Computed values

With DFT-HSE06, we obtain for Cu2CdGeSeS3 in Cm, #8 (temperature: 300) a lattice thermal conductivity (LTC) along the highest-LTC direction, HSE06-BTE, 300 K of 4.91 W/(m K), a HSE06-BTE average κ_lat at 300 K with no isotope scattering of 4.45 W/(m K), a proportion of heat-carrying phonon scattering due to 4-phonon interactions at 300 K (Peierls-Boltzmann equation, HSE06 hybrid functional) of 15.3 %, a phonon MFP at 50% of cumulative κL at 300 K from the HSE06 Boltzmann transport equation of 130.1 nm, a phonon thermal conductivity along a at 300 K from the BTE with HSE06 force constants of 4.91 W/(m K) and a κL along b at 300 K (BTE, HSE06) of 4.58 W/(m K).
Calculations on Dy6FeTe2 in P-62m with r²SCAN+rVV10 (remark: 4f moments left out) yield a largest atomic magnetic moment of 2.46 μB, a magnetization of 0.04 T, an absolute value of the spin polarization at EF of 6 % and an energy advantage of parallel spin alignment over the best alternative arrangement of 52 meV per magnetic atom.
Calculations on chalcopyrite ZnGeP2 with G0W0 from r²SCAN (with r²SCAN's spin-orbit coupling added) yield a calculated minimum direct gap minus fundamental gap from G0W0 with spin-orbit coupling of 0.11 eV.
Calculations on Bi2Te in P-3m1, #164 with optB86b-vdW yield a magnetic moment of 0.0 μ_B/atom.